Compound, Symmetry, Theory, Result
Ba3Cu2Ga4, "P-6m2, no. 187", r²SCAN, resistivity times mean free path along worst axis 74.2 ×10⁻¹⁶ Ω m²; spin polarisation of current -6 %
Sr3LaMg4, "P4/mmm, no. 123", r²SCAN, resistivity times mean free path along worst axis 36.9 ×10⁻¹⁶ Ω m²; spin polarisation of current -15 %
MgTi4Pt5, "P4/mmm, no. 123", r²SCAN, resistivity times mean free path along worst axis 15.6 ×10⁻¹⁶ Ω m²
LaRhSi2, Cmcm, r²SCAN, resistivity times mean free path along worst axis 36.6 ×10⁻¹⁶ Ω m²
V4WS8, "P63/mmc, no. 194", r²SCAN, resistivity times mean free path along worst axis 429 ×10⁻¹⁶ Ω m²; spin polarisation of current -51 %
CoMn3N4, "I-42m, no. 121", r²SCAN, resistivity times mean free path along worst axis 20.8 ×10⁻¹⁶ Ω m²; spin polarisation of current 98 %
HfZrPd2, "Pmc21, no. 26", r²SCAN, resistivity times mean free path along worst axis 20.4 ×10⁻¹⁶ Ω m²
Fe2NiPt6, "Fmmm, no. 69", r²SCAN, resistivity times mean free path along worst axis 13.6 ×10⁻¹⁶ Ω m²; spin polarisation of current 55 %
Cr2Co3Ni3, Pmmm, r²SCAN, resistivity times mean free path along worst axis 13.9 ×10⁻¹⁶ Ω m²; spin polarisation of current 36 %
Pd2Ge, "Pnma, no. 62", r²SCAN, resistivity times mean free path along worst axis 29.8 ×10⁻¹⁶ Ω m²
CaLa2YCo, "P4/mmm, no. 123", r²SCAN, resistivity times mean free path along worst axis 19.3 ×10⁻¹⁶ Ω m²
CoNi2AuN, "P4/mmm, no. 123", r²SCAN, resistivity times mean free path along worst axis 16.3 ×10⁻¹⁶ Ω m²; spin polarisation of current 10 %